Simulation summary

| Formula | Case | Theory | Remark | Result |
|---|---|---|---|---|
| bare Cu(111) | reaction Mo(MeCp)(CO)2(NO) → Mo(MeCp)(CO)2* + NO* (Mo(MeCp)(CO)2(NO) = dicarbonyl(methylcyclopentadienyl)(nitrosyl)molybdenum), 0.88 nm² cell | r2SCAN+rVV10 | a structure isn't fully relaxed | Bader net atomic charge of the reacting Cu at the saddle point 0.15 e; Bader net atomic charge of the reacting Mo at the saddle point 1.27 e; Bader net atomic charge of the reacting N at the saddle point -0.32 e |
| Cu2O(100) with a bridging OH density of 5.6 nm⁻², as a model of the native oxide on Cu | reaction Hf(NMe2)4 → Hf(NMe2)3* + NMe2* (Hf(NMe2)4 = tetrakis(dimethylamido)hafnium) at a full inhibitor layer of 3-hexyne (bound by hexyne + H* → C6H11*; 2.8 per nm²), 1.43 nm² of surface per supercell | r2SCAN+rVV10 | an unconfirmed saddle | Bader net atomic charge of the reacting Cu at the saddle point 0.75 e; Bader net atomic charge of the reacting O at the saddle point -1.17 e; Bader net atomic charge of the reacting Hf at the saddle point 2.43 e; Bader net atomic charge of the reacting N at the saddle point -1.24 e |